When restructured a-Si3N4 bearing F and NH, with 6.9 HF nm⁻² adsorbed (lateral cell area of 1.16 nm²) is calculated with rev-vdW-DF2//r²SCAN+rVV10 (remark: a rebuilt layer, which a real surface needn't reach; one patch of a glass that a learned potential made), the change in the vacuum level from the unmodified surface, with potentials aligned deep in the slab is -0.18 eV.

We ran HSE06//r²SCAN+rVV10 on S-covered 4H-SiC(11-20) (bare starting surface, 3.7 S nm⁻²) (lateral cell area of 1.07 nm²) (remark: r2SCAN+rVV10 missed its lab check on level shifts) and found that its change in the vacuum level from the unmodified surface, with potentials aligned deep in the slab is 0.01 eV.

We ran RPBE//r²SCAN+rVV10 on Cl-substituted α-Al2O3(1-102) (initially bare, 0.8 O replaced per nm², 2 Cl per replaced O) (lateral cell area of 1.22 nm²) and found that its change in the vacuum level from the unmodified surface, with potentials aligned deep in the slab is 0.84 eV.

We ran rev-vdW-DF2//r²SCAN+rVV10 on GaN(0001) with 75% of the surface Ga atoms terminated by OH and 25% by H2O, after adsorption of 3.8 HF/nm² (lateral cell area of 1.05 nm²) (remark: a rebuilt layer, which a real surface needn't reach; the polar slab has an unscreened field; the starting surface has a lower form) and found that its change in the vacuum level from the unmodified surface, with potentials aligned deep in the slab is 0.72 eV.

When SrO-terminated tetragonal SrTiO3(001), hydroxylated and reconstructed, with bridging OH (two Sr each) and lattice OH, and Br in place of 6.6 OH per nm² (lateral cell area of 1.21 nm²) is calculated with HSE06//r²SCAN+rVV10 (remark: a rebuilt layer, which a real surface needn't reach), the change in the vacuum level from the unmodified surface, with potentials aligned deep in the slab is 2.92 eV.

When HCl-adsorbed rutile GeO2(110) (surface density 5.6 HCl nm⁻², no preadsorbed species) (lateral cell area of 1.07 nm²) is calculated with rev-vdW-DF2//r²SCAN+rVV10 (remark: sensitive to the slab's thickness), the change in the vacuum level from the unmodified surface, with potentials aligned deep in the slab is 0.03 eV.

We ran r²SCAN+rVV10 on bare hexagonal La2O3(0001) after exchange of 5.8 O/nm², each for 2 F (lateral cell area of 1.20 nm²) (remark: a rebuilt layer, which a real surface needn't reach; the slab may be too thin) and found that its change in the vacuum level from the unmodified surface, with potentials aligned deep in the slab is -0.32 eV.

We ran r²SCAN+rVV10 on initially bare Si0.5Ge0.5(100)-p(2×2) with buckled dimers after adsorption of 6.5 O per nm² (lateral cell area of 1.23 nm²) (remark: a rebuilt layer, which a real surface needn't reach; one random arrangement of the alloy; this method missed its lab check on level shifts) and found that its change in the vacuum level from the unmodified surface, with potentials aligned deep in the slab is -0.44 eV.

When AlN(10-10) with NH2 singly capping each uppermost Al and H singly capping each uppermost N, 4.3 NH2 per nm² of which are substituted by Br (lateral cell area of 0.93 nm²) is calculated with r²SCAN+rVV10, the change in the vacuum level from the unmodified surface, with potentials aligned deep in the slab is 0.81 eV.

We ran rev-vdW-DF2//r²SCAN+rVV10 on the Ge(110) surface with each top-layer Ge bonded to one H, after 8.8 O/nm² are adsorbed (lateral cell area of 1.36 nm²) (remark: r2SCAN+rVV10 missed its lab check on level shifts) and found that its change in the vacuum level from the unmodified surface, with potentials aligned deep in the slab is 1.42 eV.

We ran RPBE//r²SCAN+rVV10 on diamond(100)-2×1 with two H per dimer (one per atom) and an adsorbed HF coverage of 1.0 nm⁻² (lateral cell area of 1.01 nm²) (remark: a rebuilt layer, which a real surface needn't reach; r2SCAN+rVV10 missed its lab check on level shifts) and found that its change in the vacuum level from the unmodified surface, with potentials aligned deep in the slab is 0.23 eV.

When restructured clean m-ZrO2(001) after adsorption of 0.9 HF molecules per nm² (lateral cell area of 1.07 nm²) is calculated with rev-vdW-DF2//r²SCAN+rVV10, the change in the vacuum level from the unmodified surface, with potentials aligned deep in the slab is -0.39 eV.